DFT-PBEsol run on hexagonal NbMoN2Br2 (P-6m2) finished: density of states within about 0.2 eV of the Fermi level = 0.891 states/eV per atom
DFT-PBE run on tetragonal FeCo2Ni (P4/mmm) finished: density of states within about 0.2 eV of the Fermi level = 0.924 states/eV per atom, spin polarisation near the Fermi level = -47.98 %, largest spin moment on one atom = 2.520 μB